DFT results

At the HSE06 level, a defect pair of Li at the Ga position and As at the N position in gallium nitride (GaN) (charge -1, spin 1/2, about C3v symmetry, nucleus: Li with 3 N at 1.96 Å, 1 As at 2.39 Å and 3 Ga at 2.64 Å, part of the defect, 2.39 Å from the atom with the most spin) shows a smallest-magnitude principal component of the ⁷Li HFC tensor of -0.19 MHz, an A(⁷Li) principal value (middle in magnitude) of -6.55 MHz and a largest-magnitude principal value of the ⁷Li hyperfine tensor of -6.55 MHz.

At the HSE06 ΔSCF on r2SCAN geometries level, an In atom (with a share of the trapped electrons; neighbours O at 2.10, 2.15, 2.20 and 2.30 Å; nearest metal In at 2.84 Å; 2.21 Å from the defect) at an O vacancy holding one H (charge -1; as H on metal; the missing O was bonded to 1 In, 1 Ga and 1 Zn; nearest metals Zn at 1.9 Å, Ga at 1.9 Å, In at 2.2 Å, Ga at 3.2 Å and In at 3.7 Å) in non-crystalline In–Ga–Zn oxide with [In]:[Ga]:[Zn] = 3:2:1 (remark: not checked against measurements; a learned potential made the glass; metals trap two of the electrons, and in HSE06 such forms are almost never as stable as charge +1; without the cell's charged background, about 0.2 eV higher per unit of positive charge) shows a ΔE_B(In 3d) with respect to the pristine-film In average of -0.41 eV.

According to RPBE//rev-vdW-DF2, dissociation of adsorbed Si3H8 into SiH3SiHSiH3* and H* on Si-terminated TaSi2(10-12) bearing 3.9 N(CH3)2 per nm² (1.53 nm² cell) (remark: the saddle has no imaginary mode on a rigid slab; the layer rearranges into a higher form than its reference, and a lower one may exist; the saddle is mainly another motion than the bond's breaking; it binds differently on the clean surface) has a change in apparent activation energy relative to the clean surface, both measured from the gas phase of 2.03 eV.

At the HISS level, substitutional Si on an In site near the amorphous HfO2/amorphous In3GaZn2O8 interface (0.4 Å into the amorphous In3GaZn2O8 from interface 2, at a site bonded to 6 O, Fermi level at the VBM of amorphous In3GaZn2O8, against Si and tetragonal In) (remark: one site in one model; includes a wider rearrangement of the stack; not converged with the cell's size; a hybrid's energy for a metal is a doubtful reference; not checked against measurements) shows a defect formation energy E_f for q = +1 of -6.01 eV.

At the HSE06 on r2SCAN geometries level, interstitial F at the C core of the 90° Shockley partial in SiC in F-43m (Burgers vector 1/6⟨112⟩, line along ⟨110⟩, glide plane (111), core structure: glide set, with the double-period reconstruction, one defect per 12.3 Å of line) (remark: not checked against measurements) shows a most stable charge state at the dislocation core with the Fermi level at mid-gap of 0.00 e, a ground-state charge of the defect in bulk material away from the dislocation, E_F at the middle of the band gap of 1 e, an ε(+1/0) − E_VBM,bulk at the core of 1.07 eV, an ε(0/-1) − E_VBM,bulk at the core of 1.93 eV and a charge transition level ε(+1/-1) in the bulk, relative to the VBM of 1.15 eV.

At the transition-state theory on r2SCAN+rVV10 level, the ligand transfer F* + HI → I* + HF, which hands I to a top Si atom (originally bonded to 3 O and 1 F) on a-SiO2 surface, F surface density 4.1 nm⁻² (1.45 nm² cell) (remark: this method missed its lab check on barriers; one patch of a glass that a learned potential made; the surface is metastable, as it has a lower form) shows a log10 of the rate in s⁻¹ at which a free site reacts over the barrier with the gas at 1 Torr, 150 °C of -17.8, a log10 of the rate in s⁻¹ at which a free site reacts over the barrier with the gas at 1 Torr, 250 °C of -14.0, a log10 of the rate in s⁻¹ at which a free site reacts over the barrier with the gas at 1 Torr, 350 °C of -11.3, a log10 k_ads→TS (s⁻¹) at 150 °C, adsorbed state as reactant of -11.3, a log10 k_ads→TS (s⁻¹) at 250 °C, adsorbed state as reactant of -6.9 and a log10 k_ads→TS (s⁻¹) at 350 °C, adsorbed state as reactant of -3.9.

According to r²SCAN, Ni_In at the In core of the 90° Shockley partial dislocation in cubic indium phosphide (InP) in No. 216 (Burgers vector 1/6⟨112⟩, line along ⟨110⟩, glide plane (111), core structure: glide set, with the double-period reconstruction, one defect per 16.7 Å of line) (remark: this method missed its lab check in Si; includes the potential of a charged line, which depends on the cell) has a segregation energy to the dislocation with E_F at VBM + 0.54 eV, sign chosen so that positive means attraction of 0.98 eV and a segregation energy to the dislocation with E_F at VBM + 1.03 eV, sign chosen so that positive means attraction of 0.32 eV.

According to r²SCAN, an O atom (neighbours In at 2.00 Å (which has 5 O), In at 2.07 Å (5 O), In at 2.12 Å (5 O)) in amorphous In2O3 (defect-free, quenched sample 5) (remark: not checked against measurements; a learned potential made the glass) has an initial-state chemical shift of the O 1s binding energy from its mean in the defect-free film of -0.20 eV.

According to r²SCAN, ZnO in P63mc (wurtzite structure, under a constant hydrostatic pressure of 4 GPa, in shear on (0001) along [1-100], other stresses relaxed, stress and strain counted from the hydrostatic state) has a minimum acoustic wave modulus ρv_min² (28% shear strain) of 8.5 GPa.

According to RPBE//rev-vdW-DF2, HCOOH(a) → HCO(a) + OH(a) on Mo(110) precovered with 1.7 × 10¹⁴ (CH3)3CN/cm² (1.75 nm² cell) (remark: the clean surface's cell may differ in width) has a change in apparent activation energy relative to the clean surface, both measured from the gas phase of 0.11 eV.

According to ωB97M-V//ωB97X-D3(BJ), the gas-phase ion-pair formation e⁻ + FeCpMe(CO)2 → FeMe(CO)2⁺ + Cp⁻ + e⁻ (remark: not checked against measurements; a ground state's spin is unsure) has a thermodynamic threshold energy at 0 K of 8.65 eV.

According to r²SCAN, an O atom (bonded to 3 In and 1 Zn; 3.07 Å from the defect) at an O vacancy with one H 2.2 Å away (charge -1; as H on metal; the missing O was bonded to 2 In and 1 Zn; the metals nearest to the vacant site are In at 1.6 Å, Zn at 1.7 Å, In at 2.4 Å, Ga at 3.3 Å and In at 3.5 Å) in non-crystalline In–Ga–Zn oxide with [In]:[Ga]:[Zn] = 3:1:1 (remark: not checked against measurements; a learned potential made the glass; it may ionize in a larger cell; metals trap two of the electrons, and in HSE06 such forms are almost never as stable as charge +1; without the cell's charged background, about 0.2 eV higher per unit of positive charge; with the core hole its sign may differ) has an initial-state chemical shift of the O 1s binding energy from its mean in the defect-free film of 0.37 eV and an initial-state chemical shift of the O 1s XPS binding energy from the same atom's defect-free value of 0.00 eV.

At the TASK level, V_O near the interfaces of a ZrO2/SiO2 bilayer on Si(001) (0.4 Å into the amorphous SiO2 from interface 3, the second interface of SiO2 with ZrO2, at a site bonded to 1 Si + 2 Zr) (remark: one site in one model; one charge is only metastable; the same calculation in HSE06 missed its lab check) shows an ε(+2/0) − E_VBM, Si of -0.33 eV.

According to RPBE//r2SCAN+rVV10, the reaction O-H* + HfBr4 → O-HfBr3* + HBr (first ligand exchange) on hydroxylated monoclinic HfO2(-111) with 2.3 terminal and 2.3 bridging OH/nm² (1.31 nm² cell) (remark: r2SCAN+rVV10 missed its lab check on barriers; a lower path may exist; other bonds change too) has an activation energy (largest minimum-to-saddle rise) of 0.77 eV.

According to optB86b-vdW, a 6-layer stack of BN in Ab Bc Ca Ab Bc Ab stacking (sites lettered from the bottom, anions in capitals) (remark: not checked against measurements) has a van der Waals gap between the facing atomic planes of layers 1 and 2 from the bottom of 3.259 angstrom, a van der Waals gap between the facing atomic planes of layers 2 and 3 from the bottom of 3.250 angstrom, a van der Waals gap between the facing atomic planes of layers 3 and 4 from the bottom of 3.249 angstrom, a van der Waals gap between the facing atomic planes of layers 4 and 5 from the bottom of 3.249 angstrom and a van der Waals gap between the facing atomic planes of layers 5 and 6 from the bottom of 3.258 angstrom.

According to r2SCAN+rVV10, the band of the wag of NH2 bonded to Hf and Si (mixed with the twist of NH2 bonded to Hf and Si; the highest in wavenumber of 4 such; one mode per cell) at the reacting site after the step N-H* + HfI4 → N-HfI3* + HI on β-Si3N4(0001) (NH2: 6.0 nm⁻², NH: 6.0 nm⁻²) (1.5 nm² cell) (remark: not checked against measurements; the product may have lower forms) has an IR intensity per cell with the field normal to the surface of 48 km/mol.

According to ωB97M-V/SMD//B3LYP-D4, the first transition state in the aqueous oxidation of the In-P bond of In(OH)2(H2O)-PH2 (a cluster model of InP) by H2O2 (2 further explicit waters, etchant at 1 mol/L, multistep oxidation; at this point: P-O forms, O-O breaks and H transfer) (remark: probably too high, as this functional overestimates saddles with a long O-O bond) has an In-P Wiberg bond order (bond to the leaving group) of 0.78, an IAO atomic charge at the In centre of 1.37 e and an IAO charge on the leaving P of -0.08 e.

According to HSE06, a Si atom (bonded to 1 B at 2.04 Å and 3 Si at 2.35 to 2.37 Å; bonded to the added B; 1.8 Å into the Si from the interface) at a Si dangling bond (backed by two Si and one O) with B in place of the Si (charge 0; 1.1 Å into the Si from the interface) in a stack of Si(001) with an overlayer of HfO2 (remark: one small model of the interface) has an IAO atomic charge of silicon in the electronic ground state of -0.01 e.

According to HSE06 + one-dimensional multiphonon theory, vanadium at the Si position in sinoite (disilicon dinitride oxide) (net spin 1 μB at charge 0 and 2 μB at charge -1) (remark: other routes probably dominate; such values missed their lab check badly, and real capture can be far faster) has a direct nonradiative multiphonon hole capture cross section at T = 450 K, initial charge state -1 of 5.3e-22 cm², a nonradiative hole capture coefficient at 300 K, direct multiphonon emission, for a centre initially in charge state -1 of 1e-15 cm³/s and an E_a(σ_p) near 300 K, q = -1 before capture of 0.06 eV.

At the PBEsol level, polar orthorhombic (Pca21) Hf0.5Zr0.5O2 with Sc on 3.12% of the cation sites and H on 1.56% of the anion sites (stress-free, one quasi-random Zr16Hf15ScO63H cell, uniform polarization reversal with the polar and spacer layers swapping roles) (remark: the same calculation in r2SCAN+rVV10 missed its lab check; another path to the same state is lower; real films switch at far lower fields) shows an intrinsic coercive field from the maximum slope of the switching path, forward of 17.4 MV/cm and an ideal coercive field from the steepest point of the switching energy profile, backward of 16.3 MV/cm.

At the r2SCAN on HSE06 geometries level, a defect pair of Zr at the Al position and Mg at the Al position in sapphire (alumina) (charge -1, spin 1/2, about C1 symmetry, nucleus: Zr with 6 O at 1.97 to 2.21 Å, part of the defect and with the most spin) (remark: hardly checked against measurements for such a metal; the orbital term is left out, and may be large; the isotropic part lacks core polarization; in a test radical the isotropic part was over 25% off the all-electron value) shows a Zr-91 spin-dipolar hyperfine constant A_dip (A∥ = A_iso + 2A_dip) of 25.0 MHz.

At the r²SCAN level, an O atom (bonded to 1 In and 2 Ga; 3.62 Å from the defect) at an O vacancy (charge 0; the missing O was bonded to 3 Ga; nearest metals Ga at 1.5 Å, Ga at 1.6 Å, Ga at 2.6 Å, In at 3.1 Å and Ga at 3.4 Å) in amorphous In-Ga oxide (In:Ga = 1:2) (remark: such values missed their lab check; a learned potential made the glass) shows a ¹⁷O NMR quadrupolar coupling parameter C_Q of 6.47 MHz and an asymmetry η_Q of the quadrupole coupling tensor of 0.54.

According to r²SCAN, an O atom (bonded to 1 Ga and 3 Zn; 2.88 Å from the defect) at interstitial H (charge -1; as H on metal; nearest metals Zn at 1.8 Å, Zn at 1.8 Å, Zn at 2.6 Å, Zn at 2.8 Å and Zn at 2.8 Å) in amorphous Ga-Zn oxide (Ga:Zn = 1:5) (remark: such values missed their lab check; a learned potential made the glass; usually not the lowest form at this charge) has a ¹⁷O NMR quadrupolar coupling parameter C_Q of 1.13 MHz and an asymmetry η_Q of the quadrupole coupling tensor of 0.83.

According to r²SCAN, a Zn atom (bonded to 4 O; 3.64 Å from the defect) at interstitial H (charge -1; as H on metal; nearest metals Zn at 1.7 Å, Zn at 1.8 Å, Zn at 2.3 Å, Zn at 2.4 Å and Zn at 2.7 Å) in amorphous gallium zinc oxide with an atomic Ga:Zn ratio of 1:1 (remark: such values missed their lab check; a learned potential made the glass; usually not the lowest form at this charge; includes a lasting rearrangement of the glass) has an electric quadrupole interaction constant C_Q(⁶⁷Zn) of 11.7 MHz and an asymmetry η_Q of the quadrupole coupling tensor of 0.55.

According to PBE0-D3(BJ)//ωB97X-D3(BJ), the reactant complex of the gas-phase protolysis Ga(CH3)3 + HN(CH3)2 → Ga(N(CH3)2)(CH3)2 + CH4 (singlet) (remark: not checked against measurements) has an enthalpy minus the summed enthalpies of the isolated reactants, all at 298 K of -86.2 kJ/mol.

According to BEEF-vdW on rev-vdW-DF2 geometries, an ordered monolayer of the thiol C11H22S (R-SH → RS* + ½ H2, R = undec-10-enyl) on bare Ta(110) (5.21 molecules per nm², 2 per cell) (remark: not checked against measurements) has an energy of reaction per attached molecule starting from the unfunctionalised substrate and the gas (negative if downhill) of -2.82 eV and a work function of the unfunctionalized surface of 5.01 eV.

According to HISS, H at an interstitial site in amorphous In-Ga-Zn oxide (In:Ga:Zn = 1:4:1 at. ratio) (174-atom sample no. 8) (remark: a learned potential made the glass; the activation energy is too high, to judge by measurements) has a long-range migration barrier from the lowest-energy site, charge state +1 of 1.58 eV.

According to HSE06 ΔSCF on r2SCAN geometries, a Zn atom (with a share of the trapped electrons; neighbours O at 2.01, 2.02 and 2.03 Å; nearest metal Zn at 2.59 Å; 4.01 Å from the defect) at interstitial H (charge -1; as a hydroxyl; nearest metals Zn at 2.3 Å, Zn at 2.5 Å, Zn at 2.5 Å, Zn at 2.6 Å and Ga at 2.9 Å) in non-crystalline In–Ga–Zn oxide with [In]:[Ga]:[Zn] = 1:1:4 (remark: not checked against measurements; a learned potential made the glass; it may ionize in a larger cell; metals trap two of the electrons, and in HSE06 such forms are almost never as stable as charge +1; includes a lasting rearrangement of the glass; without the cell's charged background, about 0.2 eV higher per unit of positive charge) has a ΔE_B(Zn 2p) with respect to the pristine-film Zn average of -0.21 eV.

According to LAK on r2SCAN geometries, a Ga atom (bonded to 4 O; 3.68 Å from the defect) at an O vacancy holding one H (charge -1; as H on metal; the missing O was bonded to 1 In, 1 Ga and 1 Zn; nearest metals Zn at 1.7 Å, Ga at 1.9 Å, In at 2.6 Å, Ga at 3.0 Å and Ga at 3.4 Å) in amorphous In-Ga-Zn oxide (In:Ga:Zn = 1:2:1) (remark: such values missed their lab check; a learned potential made the glass; it may ionize in a larger cell; metals trap two of the electrons, and in HSE06 such forms are almost never as stable as charge +1) has a C_Q (e²qQ/h) of ⁷¹Ga of 15.9 MHz.

At the HSE06 on r2SCAN geometries level, an O atom (bonded to 1 In and 3 Zn; 2.87 Å from the defect) at an O vacancy with one H 2.6 Å away (charge +1; as H on metal; the missing O was bonded to 1 In and 3 Zn; the metals nearest to the vacant site are Zn at 2.4 Å, Zn at 2.6 Å, Zn at 2.7 Å, In at 2.9 Å and Zn at 3.1 Å) in amorphous In-Zn oxide (In:Zn = 1:5) (remark: such values missed their lab check; a learned potential made the glass; includes a lasting rearrangement of the glass; the sign means little, as η is near 1) shows a ¹⁷O NMR quadrupolar coupling parameter C_Q of -2.16 MHz.

According to HSE06, Hf_Si near the o-Hf0.5Zr0.5O2(100)/a-SiO2 interface (1.2 Å into the amorphous SiO2 from interface 2, at a site bonded to 4 O) (remark: one site in one model; a metastable level; its rebonding leaves an atom further out short of a bond; involves a charge at which the stack's own anions bond to each other; this method missed its lab check) has an E(+2/+1) − E_v, orthorhombic Hf0.5Zr0.5O2 of 1.44 eV, a (+2/+1) thermodynamic charge transition level referenced to the conduction-band minimum of orthorhombic Hf0.5Zr0.5O2, positive downward of 4.13 eV, a defect level (+2/+1) above E_V of a-SiO2 of 1.92 eV and a depth of the (+2/+1) defect level below the conduction band edge of amorphous SiO2 of 5.55 eV.

At the r2SCAN on HSE06 geometries level, a defect pair of S at the N position and S at the N position in aluminum nitride (AlN) (charge -1, spin 1/2, about Cs symmetry, nucleus: Al with 4 N at 1.86 to 1.89 Å, 4.96 Å from the atom with the most spin, mean of 2 alike) (remark: the isotropic part lacks core polarization) shows an isotropic component of the aluminum-27 hyperfine interaction of 34.4 MHz and an axial part b of the aluminum-27 hyperfine interaction (A∥ = A_iso + 2b) of 1.50 MHz.